Computed values

DD-RSH-CAM gives H at an interstitial site (H_i) in tetragonal barium titanate (remark: By its imaginary polar vibration the perfect crystal would distort at 0 K, and these numbers are for the undistorted form) an emission maximum assuming radiative hole capture by a center of charge 0 of 2.79 eV.
DD-RSH-CAM gives an O vacancy (VO) in ordered Ba0.5Sr0.5TiO3 (I4mm) (site 4b, x/a = 0, y/b = 0.5, z/c = 0.01) (remark: further charges may be stable; By its imaginary polar vibration the perfect crystal would distort at 0 K, and these numbers are for the undistorted form) an emission maximum assuming radiative hole capture by a center of charge +1 of 2.85 eV.